Calculated properties

We ran a learned potential, harmonic, on a structure that the potential relaxed and DFT didn't on Tl2HgS2 [Pnnm] and found that its lowest zone-center optical phonon frequency (MLIP, imaginary shown as negative) is 13 1/cm, its MLIP highest zone-center phonon frequency without the non-analytical correction is 357 1/cm, its lowest vibrational wavenumber among modes that double the unit cell (machine-learned force field, negative when imaginary) is 9 1/cm, its frequency of the most unstable phonon mode with a machine-learned interatomic potential (negative, or 0 if all modes are stable) is 0 1/cm, its upper limit of the phonon spectrum predicted by an ML potential is 377 1/cm and its average phonon frequency from a machine-learning interatomic potential is 121 1/cm.
When monoclinic Ti4N3 [P2/c, monoclinic] is calculated with isotropic Eliashberg theory in r²SCAN, the r2SCAN superconducting transition temperature from isotropic Eliashberg theory is 0.5 K.